At the r2SCAN ΔSCF on r2SCAN+rVV10 geometries level, a surface Y atom (bonded to 5 O, and to O of the adsorbate; 0.8 Å below the adsorbate-free surface's top heavy atom; one of 2 alike) beside reacted MeOH (split into CH3O (on Y) and H (on O)) on bare (111) slab of bixbyite-phase Y<sub>2</sub>O<sub>3</sub> (adsorption density 0.52 nm⁻²) (remark: its lab check passed, but had no case like this; other products may be lower; less sure for a transition metal in a compound) shows an Y 3d5/2 relative binding energy (substrate line set to zero) of 0.30 eV, an Y 3d5/2 CLS in the initial-state approximation, relative to the substrate peak of 0.13 eV and a ΔBE_final(Y 3d5/2) vs. substrate peak of 0.17 eV.